| Formula | Symmetry | System | Method | Remark | Result | experiment |
|---|---|---|---|---|---|---|
| MgZn₂SSe₂ | Imm2 | Cl_Se defect (next to 4 Zn), 1 out of 10 | r2SCAN+D4 | - | calculated widest DOS gap near the Fermi level E_F 2.327 eV; calculated gap between the highest occupied and lowest unoccupied levels 0.000 eV | - |
| Ta5NbC3 | P3m1 | W substituting for Ta (site 4 of 5), 1 in 20 | r2SCAN+SOC | - | density of electronic states g(E) within roughly 0.4 eV on either side of the Fermi level 0.260 states/eV per atom | - |
| BeZnGe₂As₄ | I4̄ | - | PET-MAD-S 1.6+D3(BJ) (machine-learned potential) | - | elastic modulus C44 58.58 GPa; ν_H 0.233; longitudinal wave speed c_L in a polycrystal 5.035 km/s; transverse wave speed c_T in a polycrystalline solid 2.971 km/s; Debye temperature Θ_D from the average sound velocity 356.0 K | - |
| ZrGaAl₂ | I4/mmm | - | r2SCAN+SOC | - | density of electronic states g(E) within roughly 0.4 eV on either side of the Fermi level 0.304 states/eV per atom | - |
| TaNbVN₃ | P3m1 | - | PBEsol | - | bulk modulus K 346 GPa | - |
| YZnSbO | P4/nmm | neutral Sbᵢ defect, simulation box of 32 atoms | HSE06 | - | calculated gap between the highest occupied and lowest unoccupied levels 0.000 eV | - |
| hexagonal Ti₃Sn | - | Au_Sn defect, 1 out of 6 | PBEsol | - | density of electronic states g(E) within roughly 0.4 eV on either side of the Fermi level 1.209 states/eV per atom | - |
| aluminium selenide | I4₁md | - | PBEsol | - | calculated widest DOS gap near the Fermi level E_F 2.396 eV; calculated gap between the highest occupied and lowest unoccupied levels 2.396 eV | Al2Se3 (wurtzite, P63mc): band gap = 3.1 eV (298 K) |
| Ag₆Cu₅Al | Amm2 | neutral Oᵢ defect, 36-atom simulation cell, with respect to the elemental phases | MACE-MPA-0 (machine-learned potential) | - | formation energy E_f -2.3 eV | - |
| Y2Cu2GeSn | P3m1 | (11-20) surface, 4.4 Å film | r2SCAN+SOC | - | electron affinity 3.4 eV | - |
| PtAuCuIn | I4̄m2 | - | BEEF-vdW | - | density of electronic states g(E) within roughly 0.4 eV on either side of the Fermi level 0.312 states/eV per atom | - |
| Ga2AlAsSe3 | Cm | (010) surface, 3.9 Å film | PBEsol | - | γ_surf 0.4 J m⁻² | - |
| Mg₄RhPd₂Ag | R3̄m | neutral V_Pd defect, 32-atom simulation cell, with respect to the elemental phases | HSE06 | doubtful: it includes the strain energy of another functional's geometry | formation energy E_f 2.0 eV | - |
| LiNbO3-type LiUO₃ | - | - | r2SCAN | - | maximum local spin moment 1.095 Bohr magnetons | - |
| Al₄Ta₂C₅ | C2/m | neutral V_C defect (next to 3 Al and 3 Ta), simulation box of 33 atoms | r2SCAN | - | mean radial shift ⟨Δr⟩ of the defect's first neighbours (negative if inward) 0.099 angstrom; maximum atomic displacement in the host lattice 0.131 angstrom | - |
| CoNi2Ga6 | P-3m1 | - | MACE-MPA-0 (machine-learned potential) | - | softest optical mode frequency at q = 0 (negative if unstable) 60.89 cm⁻¹ | - |